formula	space group	system	theory	remark	result
molybdenite (MoS2)	P63/mmc, no. 194	Si-for-Mo substitution, 1 in every 8 substituted	rVV10	-	a 3.245 Å; c-axis length 12.28 Å; ⟨d⟩ from the doped site to its 6 NNs 2.375 Å; volumetric strain based on volume per atom 0.686 %
Al2B6N5P3	P3m1, no. 156	-	SG4	-	computed highest occupied to lowest unoccupied eigenvalue gap 0.000 eV
famatinite (Cu3SbS4)	-	Hf-for-Sb substitution, 1 in every 4 substituted	r2SCAN+SOC	-	near-Fermi-level density of states (DOS, window half-width ≈ 0.4 eV) 0.379 states/eV per atom
intermetallic La6IrSn2	P-62m, no. 189	-	DFT-r2SCAN	-	formation energy from the elements -0.70 eV per atom
lanthanum iridium palladium telluride (La4IrPdTe2)	P2/m, no. 10	neutral interstitial C, supercell of 32 atoms	DFT-r2SCAN	-	near-Fermi-level density of states (DOS, window half-width ≈ 0.4 eV) 0.558 states/eV per atom
silver germanide (Ag8Ge)	C2/m, no. 12	-	PET-OMat-S (machine-learned potential)	-	volume 17.8 Å³/atom
intermetallic SrMgLaIn	F-43m, no. 216	(110) surface plane, 11.2-Å-thick slab	r2SCAN+rVV10	-	near-Fermi-level density of states (DOS, window half-width ≈ 0.2 eV) 0.800 states/eV per atom
intermetallic La2RhSn4	Amm2, no. 38	-	DFT-PBEsol	-	bulk elastic modulus 73 GPa
HfGeS	P4/nmm, no. 129	(100) surface plane, 5.4-Å-thick slab	PET-OMAD-S (machine-learned potential)	-	surface energy per unit area 1.50 J/m²
aluminum boride (AlB2)	P6/mmm, no. 191	(11-20) surface plane, 9.0-Å-thick slab	DFT-HSE06	doubtful: it includes the strain energy of another functional's geometry	surface energy per unit area 2.32 J/m²
intermetallic RuZn4	I4/m, no. 87	(110) surface plane, 13.2-Å-thick slab	DFT-PBEsol	-	near-Fermi-level density of states (DOS, window half-width ≈ 0.2 eV) 0.398 states/eV per atom
CdIn5Ga2As6Sb2	Cm, no. 8	intermediate pair configuration	r2SCAN+D3(BJ)-ATM+SOC	doubtful: it includes the strain energy of another functional's geometry	pair binding energy (negative = bound) 0.023 eV
RuIr3	P4/mmm	neutral Ir vacancy (next to 12 Ir), 32-atom cell	SG4	-	near-Fermi-level density of states (DOS, window half-width ≈ 0.4 eV) 0.924 states/eV per atom
intermetallic Ca3Cu7ZnAg	R-3m, no. 166	-	PET-OMAD-S (machine-learned potential)	-	volume 16.2 Å³/atom
intermetallic Au3CuIn	P21/c, no. 14	(110) surface plane, 8.7-Å-thick slab	DFT-HSE06	-	work function φ 4.65 eV
barium iridium manganese oxide (Ba2IrMnO6)	Fm-3m, no. 225	neutral vacancy on the Ir sublattice, supercell of 40 atoms	r2SCAN+rVV10	-	near-Fermi-level density of states (DOS, window half-width ≈ 0.4 eV) 0.435 states/eV per atom; spin polarization ratio near the Fermi energy 56.23 %; total spin moment ms of the cell 20.09 Bohr magnetons; highest spin magnetic moment among all atomic sites 3.200 Bohr magnetons
In3GaAl2P6	Pm	neutral P vacancy (site 6 of 6), 24-atom cell	DFT-HSE06	doubtful	total spin moment ms of the cell 0.500 Bohr magnetons; highest spin magnetic moment among all atomic sites 0.048 Bohr magnetons
intermetallic LaGa4Al	Cmcm, no. 63	-	r2SCAN+SOC	-	near-Fermi-level density of states (DOS, window half-width ≈ 0.4 eV) 0.409 states/eV per atom
intermetallic Co2AgAl3	P4/mmm, no. 123	(110) surface plane, 8.0-Å-thick slab	DFT-PBEsol	-	near-Fermi-level density of states (DOS, window half-width ≈ 0.2 eV) 0.559 states/eV per atom
intermetallic Co2NiGa3	P-3m1, no. 164	-	DFT-PBEsol	-	volume 11.6 Å³/atom
CsOsNO3	Pnma, no. 62	(010) surface plane, 3.6-Å-thick slab	DFT-r2SCAN	-	electron affinity (EA) 3.46 eV
indium gallium selenide (InGaSe2)	Pmn21, no. 31	Pb-for-In substitution, dopant: Pb, 12.5%	PBEsol+D3(BJ)	doubtful	computed highest occupied to lowest unoccupied eigenvalue gap 0.000 eV
intermetallic Ti4RhCo	P4/mmm, no. 123	(101) surface plane, 11.4-Å-thick slab	DFT-r2SCAN	-	near-Fermi-level density of states (DOS, window half-width ≈ 0.2 eV) 0.760 states/eV per atom; spin polarization ratio near the Fermi energy 1.44 %; highest spin magnetic moment among all atomic sites 1.269 Bohr magnetons
infinite-layer SrCuO2	P4/mmm	Sb substituting for Cu, 25% Sb	DFT-r2SCAN	-	a 4.000 Å; c-axis length 3.478 Å; ⟨d⟩ from the doped site to its 4 NNs 2.062 Å; volumetric strain based on volume per atom 5.751 %